formula  case  theory  remark  number of contacts per unit area between film O and electrode W atoms [per nm²]  shortest O(film)–W(electrode) distance [Å]  interatomic distance averaged over O(film)···W(electrode) contacts [Å]  number of contacts per unit area between film Hf and electrode W atoms [per nm²]  shortest Hf(film)–W(electrode) distance [Å]  interatomic distance averaged over Hf(film)···W(electrode) contacts [Å]
a shorted capacitor of polar (Pca21) HfO2 (001) between W(110) electrodes  8 cation planes thick, bcc W strained to fit the film, abrupt single-domain model, polarization counted from cubic fluorite, with 1 O added for each outermost cation at its top interface, polarized toward the top interface, at the interface that the polarization points toward  r2SCAN+rVV10  not checked against measurements  29.3  2.03  2.18  30.6  2.99  3.44